Simulation summary

Compound	Case	Theory	Remark	Result
amorphous GaZnO_x (Ga/Zn = 5/1)	O atom (bonded to 4 Ga; 3.04 Å from the defect) at an O vacancy holding one H (charge +1; as H on metal; the missing O was bonded to 3 Ga; nearest metals Ga at 2.0 Å, Ga at 2.4 Å, Ga at 2.5 Å, Ga at 3.1 Å and Zn at 3.5 Å)	LAK on r2SCAN geometries	such values missed their lab check; a learned potential made the glass	nuclear quadrupole coupling constant C_Q of ¹⁷O 2.18 MHz
amorphous phase of In-Ga-Zn-O with 1:3:2 cation stoichiometry	O atom (neighbours Ga at 1.85 Å (which has 4 O), In at 2.14 Å (4 O), Zn at 2.14 Å (4 O), Zn at 2.16 Å (5 O); 2.4 Å from the defect) at an O vacancy (charge +2; the missing O was bonded to 1 In, 1 Ga and 2 Zn; nearest metals In at 2.4 Å, Zn at 2.5 Å, Zn at 2.8 Å, Ga at 3.0 Å and Ga at 3.3 Å)	LAK on r2SCAN geometries	such values missed their lab check; a learned potential made the glass	nuclear quadrupole coupling constant C_Q of ¹⁷O 2.71 MHz; electric-field-gradient (EFG) asymmetry η 0.51
amorphous InGaZnO4 (cooled at 3 K/ps)	O atom (bonded to 2 In and 2 Ga at 1.86 to 2.16 Å), defect-free, quenched sample 5	DFT (r2SCAN)	such values missed their lab check; a learned potential made the glass	nuclear quadrupole coupling constant C_Q of ¹⁷O -3.03 MHz; electric-field-gradient (EFG) asymmetry η 0.49
amorphous phase of In-Ga-Zn-O with 1:2:1 cation stoichiometry	O atom (bonded to 3 Ga at 1.84 to 1.93 Å) (the higher in coupling of 2 such), melt-quench model no. 3, without defects	DFT (r2SCAN)	such values missed their lab check; a learned potential made the glass	nuclear quadrupole coupling constant C_Q of ¹⁷O 5.90 MHz; electric-field-gradient (EFG) asymmetry η 0.45
amorphous In-Ga-Zn oxide (In:Ga:Zn = 3:1:1)	O atom (bonded to 4 In; 2.59 Å from the defect) at interstitial H (charge -1; as a hydroxyl; nearest metals In at 2.5 Å, Zn at 2.7 Å, In at 2.7 Å, In at 2.8 Å and In at 3.1 Å)	LAK on r2SCAN geometries	such values missed their lab check; a learned potential made the glass; it may ionize in a larger cell; metals trap two of the electrons, and in HSE06 such forms are almost never as stable as charge +1; includes a lasting rearrangement of the glass	nuclear quadrupole coupling constant C_Q of ¹⁷O -2.04 MHz
amorphous InZnO_x (In/Zn = 1/2)	O atom (bonded to 4 Zn; 3.59 Å from the defect) at an O vacancy holding one H (charge -1; as H on metal; the missing O was bonded to 1 In and 3 Zn; nearest metals In at 1.9 Å, Zn at 1.9 Å, Zn at 2.3 Å, Zn at 2.4 Å and Zn at 3.6 Å)	DFT (r2SCAN)	such values missed their lab check; a learned potential made the glass; it may ionize in a larger cell; metals trap two of the electrons, and in HSE06 such forms are almost never as stable as charge +1	nuclear quadrupole coupling constant C_Q of ¹⁷O 2.20 MHz; electric-field-gradient (EFG) asymmetry η 0.37
amorphous phase of In-Ga-Zn-O with 1:1:4 cation stoichiometry	O atom (bonded to 1 Ga and 3 Zn; 3.06 Å from the defect) at interstitial H (charge +1; as a hydroxyl; nearest metals Ga at 2.5 Å, Zn at 2.5 Å, Zn at 2.6 Å, Zn at 2.7 Å and In at 2.8 Å)	DFT (r2SCAN)	such values missed their lab check; a learned potential made the glass	nuclear quadrupole coupling constant C_Q of ¹⁷O 2.58 MHz; electric-field-gradient (EFG) asymmetry η 0.47
amorphous GaZnO_x (Ga/Zn = 1/1)	O atom (bonded to 1 Ga and 3 Zn; 3.15 Å from the defect) at an O vacancy (charge +2; the missing O was bonded to 1 Ga and 3 Zn; nearest metals Zn at 2.0 Å, Zn at 2.3 Å, Zn at 2.5 Å, Ga at 3.2 Å and Ga at 3.2 Å)	DFT (r2SCAN)	such values missed their lab check; a learned potential made the glass; includes a lasting rearrangement of the glass	nuclear quadrupole coupling constant C_Q of ¹⁷O -2.30 MHz; electric-field-gradient (EFG) asymmetry η 0.64
amorphous phase of In-Ga-Zn-O with 1:1:2 cation stoichiometry	O atom (bonded to 1 In, 1 Ga and 2 Zn; 2.76 Å from the defect) at interstitial H (charge +1; as a hydroxyl; nearest metals Ga at 2.3 Å, Zn at 2.4 Å, Zn at 2.5 Å, Zn at 2.6 Å and In at 3.1 Å)	DFT (r2SCAN)	such values missed their lab check; a learned potential made the glass	nuclear quadrupole coupling constant C_Q of ¹⁷O 2.39 MHz; electric-field-gradient (EFG) asymmetry η 0.83
amorphous Ga2O3	O atom (bonded to 3 Ga; 2.76 Å from the defect) at interstitial H (charge +1; as a hydroxyl; nearest metals Ga at 2.4 Å, Ga at 2.5 Å, Ga at 2.8 Å, Ga at 3.3 Å and Ga at 3.3 Å)	DFT (r2SCAN)	such values missed their lab check; a learned potential made the glass; includes a lasting rearrangement of the glass	nuclear quadrupole coupling constant C_Q of ¹⁷O 5.05 MHz; electric-field-gradient (EFG) asymmetry η 0.42
amorphous phase of In-Ga-Zn-O with 2:1:1 cation stoichiometry	O atom (bonded to 3 In and 1 Zn; 3.78 Å from the defect) at an O vacancy holding one H (charge +1; as H on metal; the missing O was bonded to 1 In, 1 Ga and 1 Zn; nearest metals Ga at 1.8 Å, In at 2.3 Å, Zn at 2.6 Å, Ga at 3.3 Å and Zn at 3.5 Å)	DFT (r2SCAN)	such values missed their lab check; a learned potential made the glass	nuclear quadrupole coupling constant C_Q of ¹⁷O -3.07 MHz; electric-field-gradient (EFG) asymmetry η 0.32
amorphous phase of In-Ga-Zn-O with 2:2:1 cation stoichiometry	O atom (bonded to 2 In, 1 Ga and 1 Zn at 1.93 to 2.30 Å), melt-quench model no. 6, without defects	LAK on r2SCAN geometries	such values missed their lab check; a learned potential made the glass	nuclear quadrupole coupling constant C_Q of ¹⁷O 2.07 MHz
amorphous phase of In-Ga-Zn-O with 2:1:3 cation stoichiometry	O atom (neighbours Ga at 1.87 Å (which has 4 O), Zn at 1.91 Å (5 O), Zn at 2.15 Å (3 O), In at 2.37 Å (5 O); 3.12 Å from the defect) at an O vacancy holding one H (charge -1; as H on metal; the missing O was bonded to 2 In, 1 Ga and 1 Zn; nearest metals In at 2.1 Å, Zn at 2.1 Å, Ga at 2.1 Å, In at 2.2 Å and Zn at 3.3 Å)	DFT (r2SCAN)	such values missed their lab check; a learned potential made the glass; metals trap two of the electrons, and in HSE06 such forms are almost never as stable as charge +1; includes a lasting rearrangement of the glass	nuclear quadrupole coupling constant C_Q of ¹⁷O 2.63 MHz; electric-field-gradient (EFG) asymmetry η 0.11
amorphous phase of In-Ga-Zn-O with 5:1:6 cation stoichiometry	O atom (bonded to 1 In, 1 Ga and 2 Zn; 3.29 Å from the defect) at an O vacancy (charge +2; the missing O was bonded to 1 In, 1 Ga and 2 Zn; nearest metals In at 2.2 Å, Zn at 2.6 Å, Zn at 2.8 Å, Ga at 2.9 Å and Zn at 3.0 Å)	HSE06 on r2SCAN geometries	such values missed their lab check; a learned potential made the glass; the structure isn't a minimum in HSE06; the sign means little, as η is near 1	nuclear quadrupole coupling constant C_Q of ¹⁷O 3.36 MHz
amorphous InGaO_x (In/Ga = 1/1)	O atom (bonded to 3 Ga at 1.88 to 2.08 Å), melt-quench model no. 1, without defects	HSE06 on r2SCAN geometries	such values missed their lab check; a learned potential made the glass	nuclear quadrupole coupling constant C_Q of ¹⁷O 6.46 MHz
amorphous phase of In-Ga-Zn-O with 10:1:1 cation stoichiometry	O atom (bonded to 3 In and 1 Ga at 1.87 to 2.25 Å), melt-quench model no. 1, without defects	LAK on r2SCAN geometries	such values missed their lab check; a learned potential made the glass	nuclear quadrupole coupling constant C_Q of ¹⁷O 1.76 MHz